When Hf-site Ta in HfZrS3Te (P3m1) (site fraction 1/4) is calculated with PBE+D3(BJ) (remark: doubtful), the average DOS within approximately ±0.4 eV of the Fermi level is 0.319 states/eV per atom.